When a substitutional W impurity at the Hf site (W_{Hf}) in monoclinic HfO2 (N↑ − N↓ equivalent to 2 μB at q = -2 and 1 μB at q = -3, higher-lying local minimum at q = -3) is calculated with hybrid DFT (HSE06) (remark: one charge is never the lowest (negative U); the same atoms are lower as another defect; one charge would lose its carrier to a band; such values missed their lab check), the E_rel (q = -2, from the q = -3 geometry) is 1.06 eV, the Huang-Rhys parameter for charge state -2, from the relaxed geometry of charge state -3 is 37, the 1D effective phonon energy ħΩ, charge -2, -2/-3 CCD is 24 meV and the 1D effective phonon energy ħΩ, charge -3, -2/-3 CCD is 23 meV. When an interstitial Mo atom (Mo_{i}) in GaN (spin state with total moment 3 μB for defect charge +3 and 2 μB for defect charge +2) is calculated with HISS (remark: such values missed their lab check), the E_rel (q = +3, from the q = +2 geometry) is 0.78 eV, the Huang-Rhys parameter for charge state +3, from the relaxed geometry of charge state +2 is 22, the 1D effective phonon energy ħΩ, charge +3, +3/+2 CCD is 31 meV, the E_rel (q = +2, from the q = +3 geometry) is 0.76 eV, the Huang-Rhys parameter for charge state +2, from the relaxed geometry of charge state +3 is 22 and the 1D effective phonon energy ħΩ, charge +2, +3/+2 CCD is 31 meV. When a substitutional Ir impurity at the Si site (Ir_{Si}) in quartz (SiO2) (P3221) (N↑ − N↓ equivalent to 0 μB at q = +1 and 1 μB at q = 0, higher-lying local minimum at q = 0) is calculated with HISS (remark: such values missed their lab check), the E_rel (q = +1, from the q = 0 geometry) is 1.37 eV, the Huang-Rhys parameter for charge state +1, from the relaxed geometry of charge state 0 is 51, the 1D effective phonon energy ħΩ, charge +1, +1/0 CCD is 21 meV, the E_rel (q = 0, from the q = +1 geometry) is 1.63 eV, the Huang-Rhys parameter for charge state 0, from the relaxed geometry of charge state +1 is 51 and the 1D effective phonon energy ħΩ, charge 0, +1/0 CCD is 27 meV. When substitutional Pt (Pt_{Ge}) in Ge (spin state with total moment 1 μB for defect charge +1 and 0 μB for defect charge 0) is calculated with DFT (r2SCAN) (remark: the spin is unsure; such values missed their lab check), the E_rel (q = +1, from the q = 0 geometry) is 0.06 eV, the Huang-Rhys parameter for charge state +1, from the relaxed geometry of charge state 0 is 7.8, the 1D effective phonon energy ħΩ, charge +1, +1/0 CCD is 8 meV, the E_rel (q = 0, from the q = +1 geometry) is 0.03 eV, the Huang-Rhys parameter for charge state 0, from the relaxed geometry of charge state +1 is 3.6 and the 1D effective phonon energy ħΩ, charge 0, +1/0 CCD is 7 meV. We ran DFT (r2SCAN) on a substitutional P impurity at the N site (P_{N}) in beta-Si3N4 (3-fold Si-coordinated N site, mean distance 1.74 Å, total magnetic moment 1 μB for q = +1 and 0 μB for q = 0, metastable configuration for q = +1) (remark: one charge is never the lowest (negative U); such values missed their lab check) and found that its E_rel (q = 0, from the q = +1 geometry) is 1.05 eV. We ran DFT (r2SCAN) on a substitutional Re impurity at the Ga site (Re_{Ga}) in InGaZnO4 (P2/m) (ordered-cation model, N↑ − N↓ equivalent to 0 μB at q = +4 and 1 μB at q = +3) (remark: one charge would lose its carrier to a band; such values missed their lab check) and found that its E_rel (q = +4, from the q = +3 geometry) is 0.76 eV, its Huang-Rhys parameter for charge state +4, from the relaxed geometry of charge state +3 is 21, its 1D effective phonon energy ħΩ, charge +4, +4/+3 CCD is 28 meV, its E_rel (q = +3, from the q = +4 geometry) is 0.86 eV, its Huang-Rhys parameter for charge state +3, from the relaxed geometry of charge state +4 is 24 and its 1D effective phonon energy ħΩ, charge +3, +4/+3 CCD is 30 meV. We ran HISS on a substitutional C impurity at the Si site neighboring a vacancy on the Si sublattice (C_{Si}–V_{Si}) in zinc-blende Si0.5Ge0.5 (chemically ordered alloy, total spin moment of 0 μ_B in the 0 charge state and 1 μ_B in the -1 charge state) (remark: the same atoms are lower as another defect; the spin is unsure; such values missed their lab check) and found that its E_rel (q = 0, from the q = -1 geometry) is 0.14 eV, its Huang-Rhys parameter for charge state 0, from the relaxed geometry of charge state -1 is 10, its 1D effective phonon energy ħΩ, charge 0, 0/-1 CCD is 14 meV, its E_rel (q = -1, from the q = 0 geometry) is 0.15 eV, its Huang-Rhys parameter for charge state -1, from the relaxed geometry of charge state 0 is 10 and its 1D effective phonon energy ħΩ, charge -1, 0/-1 CCD is 15 meV. When a substitutional Mn impurity at the Si site (Mn_{Si}) in 4H-SiC (at the k site of Si, total magnetic moment 3 μ_B for q = 0 and 4 μ_B for q = -1) is calculated with DFT (r2SCAN) (remark: such values missed their lab check), the E_rel (q = 0, from the q = -1 geometry) is 0.33 eV, the Huang-Rhys parameter for charge state 0, from the relaxed geometry of charge state -1 is 4.5, the 1D effective phonon energy ħΩ, charge 0, 0/-1 CCD is 64 meV, the E_rel (q = -1, from the q = 0 geometry) is 0.35 eV, the Huang-Rhys parameter for charge state -1, from the relaxed geometry of charge state 0 is 4.7 and the 1D effective phonon energy ħΩ, charge -1, 0/-1 CCD is 66 meV. When a substitutional Cd impurity at the Al site (Cd_{Al}) in AlN (spin state with total moment 2 μB for defect charge +1 and 1 μB for defect charge 0) is calculated with DD-r2SCAN (remark: such values missed their lab check), the E_rel (q = +1, from the q = 0 geometry) is 0.55 eV, the Huang-Rhys parameter for charge state +1, from the relaxed geometry of charge state 0 is 9.7, the 1D effective phonon energy ħΩ, charge +1, +1/0 CCD is 44 meV, the E_rel (q = 0, from the q = +1 geometry) is 0.61 eV, the Huang-Rhys parameter for charge state 0, from the relaxed geometry of charge state +1 is 9.9 and the 1D effective phonon energy ħΩ, charge 0, +1/0 CCD is 50 meV. When substitutional Au neighboring substitutional Te (Au_{Si}–Te_{Si}) in Si (spin state with total moment 2 μB for defect charge +1 and 1 μB for defect charge 0) is calculated with DFT (r2SCAN) (remark: the spin is unsure; such values missed their lab check), the E_rel (q = +1, from the q = 0 geometry) is 0.14 eV, the Huang-Rhys parameter for charge state +1, from the relaxed geometry of charge state 0 is 9.3, the 1D effective phonon energy ħΩ, charge +1, +1/0 CCD is 15 meV, the E_rel (q = 0, from the q = +1 geometry) is 0.11 eV, the Huang-Rhys parameter for charge state 0, from the relaxed geometry of charge state +1 is 7.8 and the 1D effective phonon energy ħΩ, charge 0, +1/0 CCD is 14 meV. We ran hybrid DFT (HSE06) on a substitutional Cd impurity at the Al site (Cd_{Al}) in alpha-Al2O3 (R-3c) (spin state with total moment 1 μB for defect charge 0 and 0 μB for defect charge -1) (remark: such values missed their lab check) and found that its E_rel (q = 0, from the q = -1 geometry) is 0.82 eV, its Huang-Rhys parameter for charge state 0, from the relaxed geometry of charge state -1 is 16, its 1D effective phonon energy ħΩ, charge 0, 0/-1 CCD is 35 meV, its E_rel (q = -1, from the q = 0 geometry) is 0.92 eV, its Huang-Rhys parameter for charge state -1, from the relaxed geometry of charge state 0 is 18 and its 1D effective phonon energy ħΩ, charge -1, 0/-1 CCD is 36 meV. When a substitutional Be impurity at the In site (Be_{In}) in c-In2O3 (In sublattice position coordinated by 6 O atoms, mean separation 2.19 Å, total spin magnetization 1 μB (charge state 0), 0 μB (charge state -1)) is calculated with DD-r2SCAN (remark: the same atoms are lower as another defect; such values missed their lab check), the E_rel (q = 0, from the q = -1 geometry) is 1.10 eV, the Huang-Rhys parameter for charge state 0, from the relaxed geometry of charge state -1 is 35, the 1D effective phonon energy ħΩ, charge 0, 0/-1 CCD is 28 meV, the E_rel (q = -1, from the q = 0 geometry) is 1.22 eV, the Huang-Rhys parameter for charge state -1, from the relaxed geometry of charge state 0 is 35 and the 1D effective phonon energy ħΩ, charge -1, 0/-1 CCD is 31 meV.